Na2LaSbTe2S2 (P2/m)
functional: HSEsol
remark: doubtful: the cell and its end members may not have kept one structure
enthalpy of mixing ΔH_mix from the P2/m end members Na₂LaSbTe₄ and Na₂LaSbS₄: 21.64 meV atom⁻¹